Simulation summary

At the harmonic phonons in HSE06 (as a correction to r2SCAN's) level, OsPtP4 (No. 4) (element: Pt) shows a per-axis RMS thermal displacement of Pt atoms at 0 K from HSE06 of 0.0251 Å and a per-axis RMS thermal displacement of Pt atoms at 298 K from HSE06 of 0.048 Å.